First-principles data

According to r²SCAN+U and HSE06, AlScNiO₄ in Imma, No. 74 has an ωLO,max of 809 1/cm.
According to r2SCAN, B2 OsZr has a maximum phonon energy of 37 meV.
According to r2SCAN, Sr₂CuP₂O₈ in C2/m, No. 12 (at 300 K) has an ω at 50% κph accumulation (100 nm grains) of 72 1/cm and an ω at 90% κph accumulation (100 nm grains) of 241 1/cm.
According to HSE06 + SOC, free carriers (electrons) in ordered Mg₀.₁₂₅Cd₀.₈₇₅O in P3m1, No. 156 has a maximum PF/τ at 300 K of 1.8 ×10¹⁰ W/(m K² s), a maximum PF/τ at 600 K of 5.0 ×10¹⁰ W/(m K² s) and a maximum PF/τ at 900 K of 9.0 ×10¹⁰ W/(m K² s).
At the r2SCAN level, ZrMgN₂ in R3̄m, No. 166 (at 600 K) shows an a-axis lattice thermal conductivity of a single 100 nm grain of 6.7 W/(m K), a κL ∥ b (within one 100 nm grain) of 6.7 W/(m K) and a κL ∥ c (within one 100 nm grain) of 3.5 W/(m K).
According to r²SCAN + SOC, free carriers (electrons) in perovskite ZnNaF₃ has a maximum PF/τ at 300 K of 3.0 ×10¹⁰ W/(m K² s), a maximum PF/τ at 600 K of 8.3 ×10¹⁰ W/(m K² s) and a maximum PF/τ at 900 K of 15 ×10¹⁰ W/(m K² s).
At the r2SCAN level, MnMgGe in P4/nmm, No. 129 shows a root mean square atomic displacement (Mg, ∥ c, 298 K) of 0.091 angstrom, a square root of the mean-square displacement (MSD) of Mg along an axis normal to c at 298 K of 0.109 angstrom, a root mean square atomic displacement (Mn, ∥ c, 298 K) of 0.081 angstrom, a square root of the mean-square displacement (MSD) of Mn along an axis normal to c at 298 K of 0.083 angstrom, a root mean square atomic displacement (Ge, ∥ c, 298 K) of 0.081 angstrom and a square root of the mean-square displacement (MSD) of Ge along an axis normal to c at 298 K of 0.084 angstrom.
At the HSE06 + SOC level, mobile holes (h⁺) in IrSiS in P2₁/c, No. 14 shows a Seebeck coefficient α for a doping density of 1e+18/cm³ at 900 K of 710 μV K⁻¹, a Seebeck coefficient α for a doping density of 1e+19/cm³ at 900 K of 512 μV K⁻¹, a Seebeck coefficient α for a doping density of 1e+20/cm³ at 900 K of 321 μV K⁻¹ and a Seebeck coefficient α for a doping density of 1e+21/cm³ at 900 K of 154 μV K⁻¹.
At the r2SCAN level, ZnCaF₄ in I4₁/amd, No. 141 shows a frequency ω of the strongest infrared-active mode of 437 1/cm, a highest infrared intensity among the vibrational modes of 502 km/mol, a total infrared absorption intensity of 1396 km/mol and an ωLO,max of 583 1/cm.
According to r2SCAN, Ag2F5 in P-1 has a phonon free energy Fph(50 K) of 45 meV/atom, a phonon free energy Fph(100 K) of 41 meV/atom, a phonon free energy Fph(200 K) of 25 meV/atom, a phonon free energy Fph(298 K) of -1 meV/atom, a phonon free energy Fph(600 K) of -120 meV/atom and a phonon free energy Fph(1000 K) of -335 meV/atom.
At the r²SCAN+rVV10 and r²SCAN level, Ga₂S₃ in I4₁md, No. 109 (remark: signs depend on the cell's orientation) shows an e15 coefficient of -0.09 C/m2, an e31 coefficient of -0.13 C/m2 and an e33 coefficient of 0.05 C/m2.
At the r2SCAN level, RbLiMoO4 in Cc shows a second-order elastic constant C46 of 0.2 GPa.
According to r²SCAN+rVV10, LaRbS₂ in R3̄m, No. 166 (at 600 K) has a lattice heat conductivity of 1.6 W/(m K), a lattice thermal conductivity without isotope scattering of 1.6 W/(m K), a κL at 100 nm grain size of 1.4 W/(m K), a lattice thermal diffusivity (D_lat) of 1.2 mm²/s, an isochoric volumetric heat capacity of 1.35 MJ/(m³ K) and a heat-capacity-weighted anharmonic phonon linewidth as a percentage of frequency of 4.9.
According to r2SCAN, Mg₂GeO₄ in Pnma, No. 62 has a Mg RMS displacement per axis at 298 K of 0.074 angstrom, a Ge RMS displacement per axis at 298 K of 0.062 angstrom and an O RMS displacement per axis at 298 K of 0.074 angstrom.
According to r2SCAN, La₄Si₂O₇S₃ in I4₁/amd, No. 141 has a root mean square atomic displacement (La, ∥ c, 298 K) of 0.074 angstrom, a square root of the mean-square displacement (MSD) of La along an axis normal to c at 298 K of 0.080 angstrom, a root mean square atomic displacement (Si, ∥ c, 298 K) of 0.073 angstrom, a square root of the mean-square displacement (MSD) of Si along an axis normal to c at 298 K of 0.065 angstrom, a root mean square atomic displacement (O, ∥ c, 298 K) of 0.087 angstrom and a square root of the mean-square displacement (MSD) of O along an axis normal to c at 298 K of 0.093 angstrom.
According to r2SCAN, NaRbO in P4/nmm, No. 129 has a mean on-site force constant Φii of Rb of 43 N/m, a mean on-site force constant Φii of Na of 68 N/m and a mean on-site force constant Φii of O of 65 N/m.